{"compound": "ScGa2N3", "space_group": "Cm", "method": "PBE", "hole mass (harmonic mean over directions) [m_e]": 0.827}
{"compound": "ordered Hf0.75Ti0.25Si2", "space_group": "C222", "system": "(001) in-plane biaxial strain of +3%", "method": "PBE", "density of states within about 0.4 eV of the Fermi level [states/eV per atom]": 0.359, "energy relative to the unstrained cell [meV/atom]": 28.14, "mean in-plane stress, positive in tension [GPa]": 8.957}
{"compound": "ordered GaTe0.25Se0.25S0.5", "system": "freestanding sheet", "method": "r²SCAN+D4", "remark": "doubtful", "electron affinity [eV]": 3.57}
{"compound": "CuCl", "space_group": "P4/nmm", "method": "optB88-vdW", "remark": "doubtful: it relaxed to a cell whose proportions differ from the given one's by over 8%", "energy relative to the rocksalt structure [meV/atom]": -66.25}
{"compound": "ordered Sn0.25Ge0.25Si0.5O2", "space_group": "Pm", "method": "rSCAN", "theoretical band gap [eV]": 2.66}
{"compound": "ordered W0.5Mo0.5Te2", "space_group": "P-6m2", "method": "GW (G₀W₀@PBE)", "theoretical smallest direct gap [eV]": 1.318}
{"compound": "Na3NbSe4", "space_group": "I-43m", "method": "LDA", "electron effective mass [electron masses]": 0.82}
{"compound": "Pb2SnTiO6", "space_group": "P4mm", "method": "MACE-MPA-0 (machine-learned potential)", "lowest optical phonon at the zone centre (negative if imaginary) [cm⁻¹]": -92.83}
{"compound": "ordered Hf0.25Zr0.75O2", "space_group": "P-4m2", "system": "(100) in-plane biaxial strain of +1.5%", "method": "GW (G₀W₀@PBEsol)", "theoretical band gap [eV]": 5.75}
{"compound": "ordered Cd0.25Zn0.75Te", "space_group": "Cm", "system": "(001) in-plane biaxial strain of -2.25%", "method": "PBEsol", "lattice constant a [Å]": 14.15, "lattice constant b [Å]": 4.260, "lattice constant c [Å]": 7.715, "density [g/cm³]": 5.913, "mean distance to the nearest neighbour [Å]": 2.624, "shortest distance from Cd to its first shell of neighbours [Å]": 2.761}
{"compound": "ZrS2 (zirconium disulfide)", "space_group": "Fm-3m", "method": "r2SCAN", "remark": "doubtful: so small a gap may close between the k-points", "theoretical band gap [eV]": 0.10, "experiment": "ZrS2 (phase not stated): band gap 1.68 eV (indirect)"}
{"compound": "body-centered cubic potassium", "method": "r2SCAN", "density [g/cm³]": 0.850, "mean distance to the nearest neighbour [Å]": 4.630, "lattice constant a [Å]": 5.346, "mean distance from the K site to its 8 nearest neighbours [Å]": 4.630, "experiment": "density 862 kg/m³ (cubic, 298 K), a = 5.25 Å (bcc)"}
{"compound": "Pb2SbTaS6", "space_group": "C2/m", "method": "PBE", "volume [Å³ per atom]": 24.7}
{"compound": "ordered Ca3Sn0.5Ge0.5O", "space_group": "P4/mmm", "method": "SevenNet-l3i5 (machine-learned potential)", "volume [Å³ per atom]": 22.1}
{"compound": "ordered Si2.5Ge0.5N4", "space_group": "Cc", "system": "uniaxial strain ∥ [100]: -1.6%", "method": "PBEsol", "hole mass (harmonic mean over directions) [m_e]": 1.435, "energy relative to the unstrained cell [meV/atom]": 2.735, "uniaxial stress, positive in tension [GPa]": -4.940}
{"compound": "AlBN2", "space_group": "P3m1", "system": "pressure: 16 GPa", "method": "PBEsol", "electron effective mass [electron masses]": 0.48}